When B_Si associated with H near the HfO2/SiO2/Si0.75Ge0.25(001) interface, Si0.75Ge0.25 strained to Si (distance into Si0.75Ge0.25 from interface 1: 7.3 Å (upper (001) face of Si0.75Ge0.25, SiO2 overlayer)) is calculated with HSE06 (remark: one site in one model; not checked against measurements), the binding energy of H relative to an interstitial H 6.6 Å into the Si0.75Ge0.25, E_F at the VBM of Si0.75Ge0.25 (positive = bound) is 0.86 eV, the E_bind(H) w.r.t. H_i 6.6 Å into Si0.75Ge0.25, positive if bound, E_F = E_midgap of Si0.75Ge0.25 is 0.86 eV and the binding energy of H (positive for bound) referenced to the H interstitial 6.6 Å deep in Si0.75Ge0.25, E_F at the conduction-band minimum of Si0.75Ge0.25 is 0.03 eV.